| crystal | symmetry | expt. | method | remark | formation energy [eV/atom] |
|---|---|---|---|---|---|
| TiCrIr6 | P4/mmm | - | PBEsol | - | -0.46 |
| LiGaSnSe4 | Aem2 | - | PET-OMAD-S (machine-learned potential) | - | -0.59 |
| Co6In5Al | Cmmm | - | r²SCAN | - | 0.10 |
| Ti2TaAl | P4/mmm | - | HSE06 | - | -0.23 |
| NbRhNi2 | P4/mmm | - | HSE06 | - | -0.39 |
| VSi4C5 | R3m | - | PBEsol | - | -0.10 |
| BaCa2Cu2Al2 | R-3m | - | optPBE-vdW | - | -0.20 |
| ZrTi3N4 | Pm-3m | - | PET-MAD-S 1.6 (machine-learned potential) | - | -1.92 |
| Al2B2PAs3 | Cm | - | PET-OMat-S (machine-learned potential) | - | -0.09 |
| Ta3NbRu4 | I4/mmm | - | revTPSS | doubtful: it includes the strain energy of another functional's geometry | -0.27 |
| TiRu5CoAl5 | I-4m2 | - | PBEsol | - | -0.67 |
| Y2NBi | P4/nmm | - | PET-MAD-S 1.6 (machine-learned potential) | - | -1.53 |
| SrCl2 | P-3m1 | SrCl2 (Fm-3m): formation enthalpy -198.1 kcal/mol (single crystal, 298 K) | RPA@r2SCAN | - | -2.76 |
| H2Hg2O3 | P-3m1 | - | RPA@r2SCAN | doubtful: it includes the strain energy of another functional's geometry | -0.52 |
| Ga4N2PSb | Amm2 | - | HSE06 | doubtful: it includes the strain energy of another functional's geometry | -0.02 |
| Ti2SC | P63/mmc | - | r²SCAN | - | -1.46 |